Simulation summary

Sr2ZrTiO6 (P4mm) | vdW-DF-C09 | ΔEf -3.6 eV per atom
B2 RhIn | DFT (PBEsol) | ΔEf -0.4 eV per atom
InAl2P3 (P3m1), -2.4% biaxial strain in the (0001) plane ({111} of the parent cubic lattice) | DFT (PBE) | computed largest energy gap near the Fermi level 1.012 eV | computed energy separation between the highest filled and lowest empty states 1.012 eV
Ga4Al4As3Sb5 (P1), P substituting for Sb (site 5 of 5), 1 in 10 | DFT (r2SCAN) (remark: doubtful: it includes the strain energy of another functional's geometry) | substitution energy E_sub -0.8 eV
GaAlP2 (P-4m2), (1 0 0) facet, 17.3 Å thick | HSE06@PBE | E_vac − E_CBM 4.2 eV
CdZnO2 (Pmn21), Cu(Zn), sublattice concentration 1/8 | optB88-vdW | total magnetization of the cell 1.074 μB | maximum spin magnetic moment on a single atom 0.567 μB
WMoS4 (Pm), sheet, 1 layer thick | HSE06@PBE | E_vac − E_CBM 3.6 eV
Sc2InN3 (P-3m1), Hf(Sc) (site 1 of 2), sublattice concentration 1/12 | DFT (PBE) (remark: doubtful) | substitution energy E_sub -0.2 eV